Calculations on the reaction Ru(chd)(CO)3 → Ru(chd)(CO)2* + CO* (Ru(chd)(CO)3 = tricarbonyl(1,3-cyclohexadiene)ruthenium) at a full inhibitor layer of 3-hexyne (bound by hexyne → C6H9* + ½ H2; 2.8 per nm²), less one molecule per cell, on clean TiN(100) (lateral cell area: 1.78 nm²) with r2SCAN+rVV10 (remark: not checked against measurements) yield a reaction energy from the separated reactants to the adsorbed products of -0.19 eV. With r2SCAN+rVV10, we obtain for the reaction O-[C3H9Si]* + ZrCp(NMe2)3 → O-Zr(C5H5)(NMe2)2* + [C3H9Si]NMe2 (ZrCp(NMe2)3 = (cyclopentadienyl)tris(dimethylamido)zirconium) at a full inhibitor layer of (dimethylamino)trimethylsilane (bound by SiMe3(NMe2) + H* → SiC3H9* + C2H7N; 2.5 per nm²) on a-HfO$_2$ with a surface OH coverage of 6.7 per nm² (lateral cell area: 1.19 nm²) (remark: not checked against measurements; a spectator ligand has slipped on or left its metal; one patch of a glass that a learned potential made) a reaction energy from the separated reactants to the adsorbed products of 0.87 eV. With optB88-vdW//r2SCAN+rVV10, we obtain for the reaction Mo(CO)2(NO)* + H2 → Mo(CO)(NO)(H2)* + CO on methylated amorphous SiO2 (a model of SiOCH), with 2.8 Si-CH3 and 1.4 OH per nm², carrying the product of O-H* + Mo(MeCp)(CO)2(NO) → O-Mo(CO)2(NO)* + MeCpH (lateral cell area: 1.45 nm²) (remark: not checked against measurements; one patch of a glass that a learned potential made; the slab may have a lower form) a reaction energy from the separated reactants to the adsorbed products of 1.30 eV, a ΔE$_r$ for non-interacting reactants going to non-interacting products of 1.42 eV and an energy cost of desorbing the volatile by-product of 0.12 eV.